At the r²SCAN+rVV10 level, a neutral Cu-site vacancy in Rb₂CuVS₄ in Fddd (copper-rich environment) shows an unrelaxed E_form of 2.10 eV.

According to r²SCAN with HSE06 band edges, Mo on Sm's site in RbSmMo2O8 in Pbcn has a zero-phonon line (ZPL) for hole capture at q = 0 of 2.98 eV, a Franck-Condon shift dFC for capture of a hole by a center of charge 0 of 0.73 eV, a mean phonon energy of the q → q + 1 hole-capture transition with q = 0 of 86 meV, a ΔEb (classical, nonradiative hole capture, q = 0) of 1.72 eV, a PL band maximum ħω_max for radiative capture of a VBM hole in charge state 0 of 2.24 eV and a free-to-bound emission linewidth at room temperature (hole capture in charge state 0) of 0.61 eV.

At the r²SCAN+rVV10 level, a neutral Ge-site vacancy in Bi₂Ge₃Te₆ in R3m (3a position, fractional coordinates 0, 0, 0.73, germanium-rich environment) shows a formation enthalpy of -0.2 eV.

At the hybrid DFT (HSE06) level, the H–Zn complex (Hᵢ–Zn_In) in cubic indium monophosphide in F4̄3m (remark: shallow levels aren't counted) shows an only stable charge state of 0 e.

According to r²SCAN+U, a chemically disordered alloy of Ni₁.₅Zn₁.₅V₂O₈ in Cmce has a mixing enthalpy ΔH_mix of 0.5 meV/atom, a regular solution parameter Ω of 0.009 eV per shared site, a volumetric mass density of 4.88 g/cm3 and an excess volume relative to Vegard's law of -0.1 %.

At the r²SCAN with HSE06 band edges level, vanadium at the Y position in tetragonal yttrium oxide fluoride in P4/nmm shows a no. of unpaired e⁻ (charge +2) of 0.00, a no. of unpaired e⁻ (charge +1) of 1, a no. of unpaired e⁻ (charge 0) of 2, a no. of unpaired e⁻ (charge -1) of 3, a no. of unpaired e⁻ (charge -2) of 4 and a no. of unpaired e⁻ (charge -3) of 3.

At the r²SCAN+rVV10 level, the (100) surface of Cd3Tl2Sb3 in C2/m (ending in TlSb over Tl) shows a γ_surf of 0.4 J/m^2.

According to DFT (r2SCAN), the (01-12) surface of K8Na3Tl13 in R-3m (ending in half a plane of Na over K) has a γ_surf of 0.3 J/m^2.